Crystal	Symmetry	System	Theory	Remark	Result
GeMn2Se4	Cmmm	-	DFT-r2SCAN	not the ground state; without LO-TO splitting	top optical phonon 249 cm⁻¹
PdSb3Zr2	P-4m2	-	optB88-vdW	-	density of states within about 0.2 eV of the Fermi level 0.539 states/eV per atom
La2Ag4ZnIn3	Amm2	-	DFT-HSE06	doubtful: this method may have relaxed the cell to another structure than the given one	volume 24.0 Å³ per atom
CaSr2Te3	P-3m1	-	DFT-PBEsol	-	bulk modulus 37 GPa
F6Ga2MoNa	Fm-3m	-	DFT-r2SCAN	-	largest spin moment on one atom 1.945 μB
La4Se3SCl4	Pm	-1.2% biaxial strain in the (001) plane	DFT-r2SCAN	-	longest distance from Cl to its first shell of neighbours 3.740 Å; strain normal to the (001) plane 1.029 %
ordered Mg0.5Zn0.5O	I41/amd	at a pressure of 2.5 GPa	DFT-PBEsol	-	lowest optical phonon at the zone centre (negative if imaginary) 159.3 cm⁻¹; mean lattice thermal conductivity at 300 K 16.43 W/(m K); lattice thermal conductivity across the c axis at 300 K 16.97 W/(m K); lattice thermal conductivity along the c axis at 300 K 15.34 W/(m K); mean lattice thermal conductivity at 300 K with a single isotope of each element 16.65 W/(m K)
YAlO3	R-3c	+1.2% biaxial strain in the (0001) plane	DFT-HSE06	-	strain normal to the (0001) plane -0.563 %